Simulation summary

When AlInGa4Se3S3 [Cm] is calculated with PBE+D3(BJ), the formation energy referenced to the Cm phases of In2Ga4Se3S3 and Al2Ga4Se3S3 is 3.309 meV/atom.